When an O atom (bonded to 2 In and 1 Ga at 1.81 to 2.18 Å) in low-density amorphous InGaZnO₄ (5.53 g/cm³) (quenched structure 8, no defects) is calculated with LAK on r2SCAN geometries (remark: such values missed their lab check; a learned potential made the glass; the sign means little, as η is near 1), the C_Q(¹⁷O) is 4.57 MHz.